Calculated properties

With r2SCAN meta-GGA, we obtain for CaMgPd2 [Fm-3m] a mean absorption of a small sphere in water from 700 to 1350 nm of 3.7 μm² per μm³ and a mean absorption of a small sphere in water from 400 to 700 nm of 38.6 μm² per μm³.
Calculations on TlCrSnS4 [P2/m] with r2SCAN+rVV10 yield an electron effective mass of 0.82 electron masses.
Calculations on Cl₄Lu₄NP [P-3m1] with r2SCAN+rVV10 yield a volume of 20.8 Å³ per atom.
With r2SCAN+rVV10, we obtain for BaNaSb [P6₃/mmc] an electron effective mass of 0.34 electron masses.
With r2SCAN, of the electrons alone, at long wavelengths, we obtain for InO₄PZn [Pna2₁] a birefringence of 0.185 and a refractive index of 1.956.
Calculations on C₂RhU [Pmmn] with r2SCAN meta-GGA yield a volume of 12.7 Å³ per atom.
With GGA-PBEsol, we obtain for Na3Sm2(BO3)3 [Ima2] a density of 4.64 g/cm³.
Calculations on CaLa₃P₂Te₂ [R-3m] with r2SCAN meta-GGA yield a magnetic moment of 0.00 μB per atom.
Calculations on Cl₂₀In₄Li₆Mg₅ [P2₁/c] with HSE06 hybrid DFT yield a calculated least direct gap of 4.37 eV.
With r2SCAN meta-GGA, we obtain for LaPbZn [P6₃/mmc] a magnetic moment of 0.00 μB per atom.
With Boltzmann equation in PET-MAD (on a structure that the potential relaxed and DFT didn't), we obtain for ZnGeP2O8 [C2/m] (temperature: 300) a free path beyond which half of the heat is carried at 300 K by the Boltzmann equation in a learned potential of 3.8 nm.
With r2SCAN+rVV10, we obtain for H₆OsSr₂ [Fm-3m] a density of 5.67 g/cm³, an energy above competing phases of -184 meV/atom and a cohesive energy of 3.62 eV/atom.
With r2SCAN+rVV10, we obtain for Ba4Sb2O [I4mm] a lowest optical vibration at Γ of 52 cm⁻¹, a highest vibration at Γ, with the longitudinal shift of 260 cm⁻¹ and a mean frequency of the polar vibrations of 86 cm⁻¹.
Calculations on Ni2ScSbO6 [R3] with r2SCAN+U yield a magnetic moment of 0.00 μB per atom.
Calculations on NScZr₂ [P6₃/mmc] with r2SCAN meta-GGA yield a volume of 18.4 Å³ per atom.
With GGA-PBEsol, we obtain for AuPbTl [F-43m] a formation energy of -0.02 eV per atom.
Calculations on N₃Nb₂ [P-4m2] with r2SCAN meta-GGA yield a formation energy of -1.11 eV per atom.
With r2SCAN+rVV10, we obtain for CsI₃Ni [P6₃/mmc] a formation energy of -0.92 eV per atom.
With r2SCAN+rVV10, we obtain for Cl₃In [C2/m] a magnetic moment of 0.00 μB per atom.
With HSE06 hybrid DFT, we obtain for BaGaHSi [P3m1] a calculated least direct gap of 1.54 eV.
Calculations on K2BeSiSe4 [I-42m] with at 0 K, r2SCAN yield a largest clamped Pockels coefficient r of 2.92 pm/V, a largest clamped n³r of 27.4 pm/V and a largest clamped n³r over the permittivity along the field of 3.61 pm/V.
Calculations on FHNaRb [P4/nmm] with HSE06 hybrid DFT yield a calculated band gap of 4.94 eV.
With r2SCAN meta-GGA, we obtain for KSeTl [Pnma] a formation energy of -0.87 eV per atom.
Calculations on Hf₂S [P6₃/mmc] with HSE06+D3 yield a density of 11.75 g/cm³ and an energy above competing phases of 137 meV/atom. Measurements on Hf2S (P63/mmc) find a density of 11 g/cm³ (x-ray).
With r2SCAN meta-GGA, we obtain for Ge₂InKO₆ [C2/c] a density of 4.89 g/cm³, an energy above competing phases of -6 meV/atom and a cohesive energy of 4.72 eV/atom.
Calculations on Ca₂CdMg [P4/mmm] (compare: mixture) with LDA against the same mixture yield an energy in LDA above the mixture of its competing phases of 7 meV per atom.
Calculations on Ge₂LiN₃ [Cmc2₁] with r2SCAN+rVV10 yield a volume of 10.9 Å³ per atom.
With r2SCAN+rVV10, we obtain for HfS₄Se₂Zr [Pm] a density of 5.34 g/cm³, an energy above competing phases of 17 meV/atom and a cohesive energy of 5.15 eV/atom.
With r2SCAN with independent particles and HSE06's gap, we obtain for AlGaSe₂ [R3m] (gap: HSE06, wavelength: 589, thickness: 500) an electronic permittivity by independent particles of 6.75.
Calculations on Zr2Se3 [R-3m] with r2SCAN+D4 yield a volume of 23.8 Å³ per atom.
With r2SCAN+rVV10, we obtain for CaSe₃TlY [Imm2] a volume of 27.4 Å³ per atom.
With r2SCAN meta-GGA, we obtain for BGeLaO₅ [P3₁] a calculated least direct gap of 4.87 eV.